Calculated properties

At the GGA-PBEsol level, In4SnGeSi2O14 [No. 8] shows a mixing energy relative to In2GeSiO7 and In2SnSiO7 in the Cm structure of 7.793 meV atom⁻¹.